| Formula | Symmetry | System | Theory | Result |
|---|---|---|---|---|
| intermetallic FeNi₂ZnAl₂ | Pm, #6 | +2% uniaxial deformation along [001], cell otherwise fixed | PBE | density of states within about 0.4 eV of the Fermi level 0.633 states/eV per atom; spin polarisation near the Fermi level -11.05 %; largest spin moment on one atom 0.899 μB; energy relative to the unstrained cell 3.871 meV/atom; uniaxial stress, positive in tension 5.217 GPa |
| intermetallic Mn₃Cu₃ZnAl₅ | P4mm, #99 | -0.8% uniaxial strain parallel to [100] | PBEsol | net moment 0.53 μB/atom |